Computed values

H-terminated Si0.5Ge0.5(100)-(2×1) (one H per dimer atom), surface Si atom (bonded to 2 Si and Ge, and to Al of the adsorbate; 0.1 Å below the adsorbate-free surface's top heavy atom) beside the adsorbed product of the step Si-H* + AlCl3 → Si-AlCl2* + HCl, coverage 0.82 per nm²
functional: r²SCAN+rVV10
remark: one random arrangement of the alloy; the product may have lower forms
d_Si-Si: 2.36 Å
silicon–germanium bond length: 2.46 Å
surface–adsorbate Si–Al bond length: 2.40 Å